DFT results

| crystal | system | theory | remark | initial-state In 1s binding energy relative to the average for indium in the defect-free film [eV] | ΔEB(In 1s, initial state) with respect to the same site in the defect-free cell [eV] |
|---|---|---|---|---|---|
| amorphous In-Zn oxide (In:Zn = 5:1) | In atom (bonded to 6 O; 3.89 Å from the defect) at an O vacancy holding two H (charge 0; as two H on metals; the missing O was bonded to 2 In and 1 Zn; nearest metals Zn at 2.0 Å, In at 2.2 Å, In at 2.5 Å, Zn at 2.7 Å and In at 3.5 Å) | r²SCAN | not checked against measurements; a learned potential made the glass; includes a lasting rearrangement of the glass; with the core hole its sign may differ | -0.56 | -0.14 |